DFT results

Within r²SCAN+rVV10, Rb4Y3PuTe8 in R-3m is found to have a calculated fundamental gap including spin–orbit effects of 0.79 eV.

Au2Mg13 in P-1, No. 2 was studied in r²SCAN, where its calculated fundamental gap including spin–orbit effects equals 0.00 eV.

GaBi25O39 in P1, No. 1 was studied in r²SCAN, where its calculated fundamental gap including spin–orbit effects equals 2.51 eV.

Within r²SCAN, BaAgAu10 in Pmmm is found to have a calculated fundamental gap including spin–orbit effects of 0.00 eV.

Within r²SCAN, PtCoVTa in Pmmm, No. 47 is found to have a calculated fundamental gap including spin–orbit effects of 0.00 eV.

PuLuSe2 in R-3m, No. 166 was studied in r²SCAN, where its calculated fundamental gap including spin–orbit effects equals 0.00 eV.

Within r²SCAN, Hf2GeP in P6_3/mmc, No. 194 is found to have a calculated fundamental gap including spin–orbit effects of 0.00 eV.

Within r²SCAN, Au12In3Sn in Pmm2 is found to have a calculated fundamental gap including spin–orbit effects of 0.00 eV.

Al2GaPt2NiHf3 in Amm2, No. 38 was studied in r²SCAN, where its calculated fundamental gap including spin–orbit effects equals 0.00 eV.

AuNb2C in R3m, No. 160 was studied in r²SCAN, where its calculated fundamental gap including spin–orbit effects equals 0.00 eV.

Within HSE06, BiBaBr in P2_1/m, No. 11 is found to have a calculated fundamental gap including spin–orbit effects of 0.32 eV.

Within HSE06, Sn2Se3 in P-3m1, No. 164 is found to have a calculated fundamental gap including spin–orbit effects of 0.00 eV.

Within r²SCAN+rVV10, CuY5Te4 in I4/m, No. 87 is found to have a calculated fundamental gap including spin–orbit effects of 0.00 eV.

PtRhP in Pcca, No. 54 was studied in HSE06, where its calculated fundamental gap including spin–orbit effects equals 0.00 eV.

Within r²SCAN, Pt2LaSr3 in C2/m, No. 12 is found to have a calculated fundamental gap including spin–orbit effects of 0.00 eV.

Within HSE06, Bi2Sn2PtSe2 in C2/m, No. 12 is found to have a calculated fundamental gap including spin–orbit effects of 0.00 eV.

La4SnSb2 in I-42d was studied in r²SCAN+rVV10, where its calculated fundamental gap including spin–orbit effects equals 0.00 eV.

Within r²SCAN, RuAcSbO in P4/nmm, No. 129 is found to have a calculated fundamental gap including spin–orbit effects of 0.00 eV.

Within r²SCAN, Ir5TaSc4 in P4/mmm, No. 123 is found to have a calculated fundamental gap including spin–orbit effects of 0.00 eV.

MoTa3Ca3N8 in R-3m, No. 166 was studied in r²SCAN, where its calculated fundamental gap including spin–orbit effects equals 0.00 eV.

SrPtAl in P4/nmm was studied in r²SCAN, where its calculated fundamental gap including spin–orbit effects equals 0.00 eV.

Within HSE06, La3SiTe2 in Fddd, No. 70 is found to have a calculated fundamental gap including spin–orbit effects of 0.00 eV.

Within HSE06, ordered Sr2MgW0.6Mo0.4O6 in I4/m, No. 87 is found to have a calculated fundamental gap including spin–orbit effects of 3.65 eV.

Within r²SCAN, Sn6Ni6Ca in Immm, No. 71 is found to have a calculated fundamental gap including spin–orbit effects of 0.00 eV.